Crystal & Symmetry & Theory & Result \\
\hline
Co$_{3}$H$_{2}$LiNi$_{4}$ & P$\bar{3}$m1 & r2SCAN & mean atomic volume 9.0 Å^3/atom \\
BaMg$_{2}$Te$_{3}$ & C2/m & r2SCAN & mass density 4.11 g/cm^3; formation energy ΔE$_{cp}$ relative to the most competing phases 88 meV per atom; E$_{coh}$ 3.37 eV per atom \\